Simulation summary

trigonal Ag₂Pd₃PtS₆ [P3̄m1]; DFT-PBEsol; bulk modulus 73 GPa
monoclinic Ni₁₀SbSn [C2/m]; DFT-PBEsol; bulk modulus 204 GPa
orthorhombic AlGaNiRu [Pmmm]; hybrid DFT (HSE06); bulk modulus 205 GPa
monoclinic Cl₄NaOSb [C2/m]; SevenNet-0+D3(BJ) (machine-learned potential); bulk modulus 24 GPa
orthorhombic CMoN₂Nb₃ [Imm2]; DFT-PBEsol; bulk modulus 302 GPa
hexagonal AlAuS₂ [P6₃/mmc]; DFT-PBEsol; bulk modulus 86 GPa
B1 aluminum nitride; DFT (LDA); bulk modulus 277 GPa; vs experiment: bulk modulus 221 GPa (rocksalt)
tetragonal Mo₅Ta₂Ti [I4/mmm]; PET-OMat-S (machine-learned potential); bulk modulus 215 GPa
glaserite-type Cs₃Mo₂NaO₈; PET-OMAD-S (machine-learned potential); bulk modulus 25 GPa
ZrRh2Ga [I4/mmm]; hybrid DFT (HSE06); bulk modulus 201 GPa
trigonal HfS₃Se₅Sn₃ [P3m1]; rVV10; bulk modulus 35 GPa
monoclinic As₃Ba₃In₂P [C2]; DFT-PBEsol; bulk modulus 41 GPa
Ta3Ni [Pm-3n]; HISS; bulk modulus 224 GPa
tetragonal AuCuMg₄ [I422]; PET-MAD-S 1.6 (machine-learned potential); bulk modulus 59 GPa
rhombohedral Ge₂N₈PbSi₃ [R3̄m]; PET-OMat-S+D3(BJ) (machine-learned potential); bulk modulus 210 GPa
monoclinic C₃Sc₈Si₃ [C2]; PET-OMat-S (machine-learned potential); bulk modulus 76 GPa
cubic perovskite cesium magnesium chloride [Pm3̄m]; DFT (r2SCAN); bulk modulus 37 GPa
monoclinic Cs₃I₁₂Pb₄Rb [Pm]; DFT (r2SCAN); bulk modulus 13 GPa
tetragonal PbSe₂Sr [P4/mmm]; DFT-PBEsol; bulk modulus 50 GPa
orthorhombic CuRuTa₄W₄ [Cmmm]; MACE-MPA-0 (machine-learned potential); bulk modulus 263 GPa
rhombohedral dihafnium nitride (Hf₂N) [R3̄m]; DFT-PBEsol; bulk modulus 182 GPa
Ta5V [P-3m1]; SevenNet-0 (machine-learned potential); bulk modulus 184 GPa
TiSi5C6 [P3m1]; PET-OMAD-S (machine-learned potential); bulk modulus 200 GPa
tetragonal BiIn₂Ni₄SbTi₄ [I4̄]; HISS; bulk modulus 142 GPa